At the HSE level, a Ti atom occupying an In lattice site (Ti_In) in ordered In0.75Al0.25As in P-43m, no. 215 (ordered alloy) (remark: this method missed its lab check) shows a highest stable charge of 1 e and a lowest stable charge of 0.00 e.
According to HSE, the H interstitial (H_i) in magnesium oxide MgO has a highest stable charge of 1 e and a lowest stable charge of -1 e.
At the DD-RSH-CAM level, interstitial Mn in β-Ga2O3 in C2/m (remark: a lower state may be missing; the carriers may be the host's own; a charge may not be stable; a further charge may be stable; this method missed its lab check) shows a highest stable charge of 6 e.
At the r2SCAN with HSE06 band edges level, a Zn atom occupying a Si lattice site (Zn_Si) in 3C-SiC (remark: a further charge may be stable) shows a highest stable charge of 0.00 e and a lowest stable charge of -2 e.
At the DD-RSH-CAM level, a Ta atom occupying a Ti lattice site (Ta_Ti) in anatase TiO2 in I4_1/amd, no. 141 (remark: a further charge may be stable; this method missed its lab check) shows a highest stable charge of 1 e and a lowest stable charge of 0.00 e.
According to HSE, a H atom occupying an O lattice site (H_O) in tetragonal PbTiO3 (site 1b, first coordination shell 1 × Ti, average site–Ti distance 1.76 Å) (remark: a further charge may be stable; this method missed its lab check) has a highest stable charge of 1 e and a lowest stable charge of 0.00 e.
According to HSE, the Ag interstitial (Ag_i) in beta-MoSi2 (remark: a charge may not be stable; a lower state may be missing; a further charge may be stable; this method missed its lab check) has a highest stable charge of 1 e and a lowest stable charge of -1 e.
At the DD-RSH-CAM level, a P atom occupying a Dy lattice site (P_Dy) in bixbyite Dy2O3 (Wyckoff 8a site, 6-fold coordinated by O, mean neighbour distance 2.28 Å) (remark: a further charge may be stable) shows a highest stable charge of 2 e and a lowest stable charge of 0.00 e.
At the r2SCAN with HSE06 band edges level, the Pt interstitial (Pt_i) in C in Fd-3m, no. 227 (remark: a lower state may be missing) shows a highest stable charge of 2 e.
At the r2SCAN with HSE06 band edges level, a Li atom occupying an In lattice site (Li_In) in bixbyite In2O3 (Wyckoff 24d, CN = 6 (O), d_avg = 2.19 Å) (remark: a further charge may be stable) shows a highest stable charge of 0.00 e and a lowest stable charge of -2 e.
According to HSE, C on N's site in Al7BN8 in Cm (an ordered alloy, on the 2a site with 1 B + 3 Al neighbours at a mean 1.83 Å) (remark: not checked against measurements) has a highest stable charge of 3 e and a lowest stable charge of -1 e.
According to HSE, a Pb atom occupying an In lattice site (Pb_In) in zinc indium gallium oxide ZnInGaO4 in R3m, no. 160 (remark: a further charge may be stable; this method missed its lab check) has a highest stable charge of 1 e and a lowest stable charge of -1 e.
At the r2SCAN with HSE06 band edges level, the F interstitial (F_i) in ordered Ge0.25Si0.75 in P-4m2, no. 115 (ordered alloy) (remark: a lower state may be missing; this method missed its lab check) shows a highest stable charge of 1 e and a lowest stable charge of -1 e.
According to HSE, an As atom occupying a Mg lattice site (As_Mg) in MgAl2O4 spinel in Fd-3m, no. 227 has a highest stable charge of 3 e and a lowest stable charge of -1 e.
At the HSE level, Ge on Zr's site in monoclinic ZrO2 in P21/c (remark: the carriers may be the host's own; a charge may not be stable) shows a highest stable charge of 2 e.
According to DD-RSH-CAM, a substitutional Al dopant (Al_Ge) in Ge (remark: this method missed its lab check) has a highest stable charge of 0.00 e and a lowest stable charge of -1 e.
According to HSE, the Ni interstitial (Ni_i) in BN in F-43m, no. 216 (remark: a lower state may be missing; this method missed its lab check) has a highest stable charge of 2 e.
At the DD-RSH-CAM level, the B interstitial (B_i) in cubic Sc2O3 (remark: a lower state may be missing; this method missed its lab check) shows a highest stable charge of 3 e and a lowest stable charge of -1 e.
At the HSE level, the W interstitial (W_i) in LiNbO3-type LiTaO3 (remark: a lower state may be missing; a further charge may be stable; the guest may have taken a host atom's site; this method missed its lab check) shows a highest stable charge of 6 e.
According to HSE, a Mo atom occupying a Ge lattice site (Mo_Ge) in cristobalite-like GeSe2 in I-42d, no. 122 has a highest stable charge of 1 e and a lowest stable charge of -2 e.
According to HSE, the P interstitial (P_i) in Te-I (remark: a lower state may be missing; this method missed its lab check) has a highest stable charge of 1 e and a lowest stable charge of -1 e.
According to HSE, a W atom occupying an Y lattice site (W_Y) in rhombohedral YOF has a highest stable charge of 3 e and a lowest stable charge of -2 e.
According to DD-RSH-CAM, interstitial P in zinc-blende GaAs in F-43m (remark: a lower state may be missing; this method missed its lab check) has a highest stable charge of 1 e and a lowest stable charge of -1 e.
At the DD-RSH-CAM level, Co on Si's site in Si2ON2 in Cmc21 (remark: a charge may not be stable; the carriers may be the host's own; this method missed its lab check) shows a highest stable charge of 3 e and a lowest stable charge of -4 e.
At the HSE level, the V-on-W substitutional defect in freestanding 1L-WSe2 (2H, biaxial strain ε = +4%) shows a highest stable charge of 0.00 e and a lowest stable charge of -1 e.
According to HSE, a Cl atom occupying a F lattice site (Cl_F) in alpha-AlF3 (remark: the carriers may be the host's own; a charge may not be stable) has a highest stable charge of 2 e.
At the HSE level, a Ti atom occupying a Zn lattice site (Ti_Zn) in zinc telluride ZnTe (remark: this method missed its lab check) shows a highest stable charge of 1 e and a lowest stable charge of 0.00 e.
According to r2SCAN with HSE06 band edges, a Cr atom occupying a Zr lattice site (Cr_Zr) in ordered Hf0.5Zr0.5O2 in P-1, no. 2 (ordered alloy) (remark: this method missed its lab check) has a highest stable charge of 2 e and a lowest stable charge of -2 e.
According to DD-RSH-CAM, an As atom occupying a Sn lattice site (As_Sn) in alpha-SnO in P4/nmm, no. 129 (remark: this method missed its lab check) has a highest stable charge of 1 e and a lowest stable charge of 0.00 e.
At the DD-RSH-CAM level, a C atom occupying an Y lattice site (C_Y) in yttrium aluminum nitride YAl3N4 in Cm, no. 8 (ordered alloy) (remark: this method missed its lab check) shows a highest stable charge of 1 e and a lowest stable charge of -1 e.
At the DD-RSH-CAM level, the As interstitial (As_i) in B4C in Cm, no. 8 (remark: a lower state may be missing; a further charge may be stable; the guest may have taken a host atom's site; this method missed its lab check) shows a highest stable charge of 3 e.
At the r2SCAN with HSE06 band edges level, a Ru atom occupying an Al lattice site (Ru_Al) in α-Al2O3 shows a highest stable charge of 2 e.